First-principles data

With LAK, we obtain for FeSc3O6 (Cmc2_1, orthorhombic) (FM state) (remark: doubtful: it includes the strain energy of another functional's geometry) a formation energy from the elements of -3.32 eV/atom.
With r2SCAN, we obtain for RhMoSr2O6 (R-3, rhombohedral) a formation energy from the elements of -2.39 eV/atom.
Calculations on ZnCoSr2O2S2 (P3m1, trigonal) with r2SCAN yield a formation energy from the elements of -1.96 eV/atom.
Calculations on Ga3Sc4Ge (Pmm2, orthorhombic) with r2SCAN-L (remark: doubtful: it includes the strain energy of another functional's geometry) yield a formation energy from the elements of -0.70 eV/atom.